Calculated properties

| Compound | System | Functional | Remark | Integrated IR absorption intensity per cell, summed over both in-plane polarisations [km/mol] |
|---|---|---|---|---|
| α-cristobalite SiO2(101) with 4.9 single silanols per nm² | band of the bend of OH bonded to Si (mixed with the Si-O stretch of OH bonded to Si; motion of the slab's own bonds; the 2nd highest in wavenumber of 3 such; one mode per cell) at the reacting site after the step Ta-O-H* + HfCl4 → Ta-O-HfCl3* + HCl (earlier: TaCl5 binds at O-H and loses Cl as HCl, then H2O replaces the grafted group's Cl with OH, releasing HCl (four times)), 1.6 nm² cell | GGA-PBEsol | not checked against measurements; the product may have lower forms; rough, from few k-points | 190 |